Calculated properties

V_O near the Al2O3/Al0.25Ga0.75N(0001) interface (3.6 Å into the amorphous Al2O3 from interface 1, the Ga face, (0001), of Al0.25Ga0.75N against Al2O3, at a site bonded to 3 Al) was studied in TASK (remark: one site in one model; a metastable level in HSE06; includes a wider rearrangement of the stack; not converged with the cell's size; the same calculation in HSE06 missed its lab check), where its Fermi level position above the Al0.25Ga0.75N VBM where the stable charge state changes between +1 and 0 equals 2.65 eV.
an N vacancy near the interface of Si3N4 on the polar faces of Al0.25Ga0.75N (3.7 Å into the amorphous Si3N4 from interface 2, the N face, (000-1), of Al0.25Ga0.75N against Si3N4, at a site bonded to 3 Si) was studied in r2SCAN meta-GGA (remark: one site in one model; one charge is only metastable; the glass itself may hold the carrier; the same calculation in HSE06 missed its lab check), where its Fermi level position above the Al0.25Ga0.75N VBM where the stable charge state changes between +2 and +1 equals -0.02 eV.